Simulation summary

When Sn4Se3S (Pm-3m) (lattice parameters set to Pb4Se3S values) is calculated with PBE, the bulk modulus K is 35 GPa. We ran r2SCAN on SiPb (P63/mmc) and found that its bulk modulus K is 54 GPa. We ran SevenNet-0 (machine-learned potential) on HfZrGe2O8 (I-4) and found that its bulk modulus K is 208 GPa. We ran r2SCAN on fcc nickel (relaxed from fcc) and found that its bulk modulus K is 226 GPa. Measurements on Ni (Fm-3m) find a bulk modulus of 188 GPa (fcc, 0 K).